DFT results

CoSiGe [P4/nmm] was studied in r2SCAN meta-GGA, where its lattice constant a equals 3.832 Å, its lattice constant c equals 5.511 Å, its density equals 6.550 g/cm³, its mean distance to the nearest neighbour equals 2.344 Å and its mean distance from Si to its 4 nearest neighbours equals 2.308 Å. Antimony replacing tin (site 3 of 3) in SnSi3 [Pm] (substituted fraction x = 1/6) was studied in r2SCAN meta-GGA, where its substitution energy equals 0.28 eV. GaCuPdCa (11-20) [R3m] (17.1 Å slab) was studied in r2SCAN meta-GGA, where its surface energy equals 1.14 J/m2. Tellurium replacing zinc in chalcopyrite zinc tin arsenide (substituted fraction x = 1/8) was studied in r2SCAN meta-GGA (remark: doubtful), where its net spin moment of the cell equals 0.370 μB and its largest spin moment on one atom equals 0.119 μB. Within r²SCAN+rVV10, Al2Mg2S2Se3 [P-3m1] is found to have an electron effective mass of 0.39 m_e. Within DFT (PBEsol), cadmium replacing lanthanum in TaLaBa2O6 [R-3] (substituted fraction x = 1/4) is found to have a largest spin moment on one atom of 0.066 μB. PdSc2Si2 (100) [P4/mbm] (6.3 Å slab) was studied in HSE06 hybrid DFT, where its density of states within about 0.2 eV of the Fermi level equals 0.529 states/eV per atom. AlHgCdCuS4 [I-4] was studied in HSE06 hybrid DFT (remark: doubtful: the differences between the cells may be largely numerical noise or rounding), where its shear modulus (Hill average) equals 24.66 GPa, its Young's modulus (Hill average) equals 64.14 GPa, its elastic constant C11 equals 96.92 GPa, its elastic constant C12 equals 65.87 GPa, its elastic constant C13 equals 42.00 GPa and its elastic constant C33 equals 47.66 GPa.